formula, method, remark, result
Al(CH3)2Br adsorbed on Al-terminated D023-ZrAl3(110), rev-vdW-DF2, "some starts fell apart, so it may be short-lived", "zero-point energy change on adsorption (ΔZPE) 0 eV; net atoms-in-molecules (AIM) charge of the adsorbate -1.05 e; ΔWF on adsorption, 1.47 nm² per adsorbate 0.08 eV; wavenumber of the stiffest harmonic adsorbate mode 3008 1/cm"
"SiH3Cl–ScSi(010) adsorption system (scandium/silicon surface termination, Miller indices in the c < a < b setting)", rev-vdW-DF2, "some starts fell apart, so it may be short-lived", "zero-point energy change on adsorption (ΔZPE) -0.1 eV; net atoms-in-molecules (AIM) charge of the adsorbate -1.35 e; ΔWF on adsorption, 1.16 nm² per adsorbate 1.00 eV; wavenumber of the stiffest harmonic adsorbate mode 1346 1/cm"
AlCp adsorbed on Al-terminated Ni2Al3(10-11), rev-vdW-DF2, -, "zero-point energy change on adsorption (ΔZPE) 0.02 eV; net atoms-in-molecules (AIM) charge of the adsorbate -0.03 e; ΔWF on adsorption, 1.21 nm² per adsorbate -0.03 eV; wavenumber of the stiffest harmonic adsorbate mode 3153 1/cm"
O2 on a C54 TiSi2(131) surface terminated by both Si and Ti atoms (indexed with a < b < c), rev-vdW-DF2, "some starts fell apart, so it may be short-lived", "zero-point energy change on adsorption (ΔZPE) 0.05 eV; net atoms-in-molecules (AIM) charge of the adsorbate -1.34 e; ΔWF on adsorption, 1.11 nm² per adsorbate 0.52 eV; wavenumber of the stiffest harmonic adsorbate mode 766 1/cm"